Computed values

tetragonal AgGa3Sb2Te2 (P-4m2), temperature: 900, bands: hse06 by Boltzmann transport at a constant relaxation time (r²SCAN's bands fitted to HSE06's, with spin-orbit coupling) -> undoped Seebeck coefficient at 900 K -200 uV/K